- FeB-type TiSi in Pnma, +2.25% shear strain between [100] and [010]: GGA-PBEsol lowest zone-center optical phonon frequency (negative if imaginary) 170.7 1/cm